First-principles data

Bi2LuNaO6 (R3) by r2SCAN+D3(BJ)-ATM -> lowest Γ-point phonon frequency excluding acoustic modes (imaginary reported as negative) 108.3 cm-1
In2CdSiO6 (R3) by HSE06 -> enthalpy of formation -1.79 eV per atom
PtP2O2 (R-3m), at 3 GPa by r2SCAN+rVV10 (remark: without LO-TO splitting) -> highest phonon wavenumber at q = 0 (without LO–TO splitting) 619 cm-1
calcium selenogallate (CaGa2Se4) (P-42m) by HISS -> lowest Γ-point phonon frequency excluding acoustic modes (imaginary reported as negative) 68.38 cm-1
Sr3SbBr3 (Pm-3m) by r2SCAN+SOC -> harmonic average of the effective mass of holes over crystal directions 0.349 m_e
InNaSe2 (R3m) by HSE06 -> calculated band gap 1.86 eV
TlNa2PSe4 (I-42m), at 6 GPa by HSE12s -> calculated band gap 2.55 eV
CaCu2SiSe4 (I-42m) by PBEsol+U+D4 -> B_0 48 GPa
PbTiO3 (P21/m) by LC-ωPBE -> calculated minimum direct band gap 9.137 eV
In2SrBa2P4 (C2/m) by PET-MAD-S 1.6 (machine-learned potential) -> Debye temperature from elastic constants 250.9 K
tin(II) sulfide (SnS) (P3m1), +1.5% biaxial strain in the (0001) plane by PBEsol on HSE06 bands + spin-orbit coupling -> directionally averaged electron mobility at 300 K 94.16 cm² V⁻¹ s⁻¹, average electron mobility in the strained plane at 300 K 102.8 cm² V⁻¹ s⁻¹, μ_e,⊥(300 K) along the strain-plane normal 76.96 cm² V⁻¹ s⁻¹; vs lab value: SnS (Pnma): electron mobility = 8.3 cm²/(V s) (polycrystal, n-type, grain-boundary scattering present)
Ni6CuNb (Cmmm), at 8 GPa by PET-OMat-S (machine-learned potential) -> volume per atom 11.3 Å³/atom
SnTiSiGeO7 (P1) by r2SCAN -> harmonic average of the effective mass of holes over crystal directions 1.601 m_e
Hg2ZnMgS4 (I-42m), on the lattice of MgCdHg2S4 by r2SCAN (remark: without LO-TO splitting) -> highest phonon wavenumber at q = 0 (without LO–TO splitting) 293 cm-1
RbCs3S2 (P-4m2), at 0.5 GPa by HSE06 -> calculated band gap 2.86 eV
magnesium germanium phosphide (MgGeP2) (I-42d), +2% biaxial strain in the (100) plane by r2SCAN+D3(BJ)-ATM -> volume per atom 22.2 Å³/atom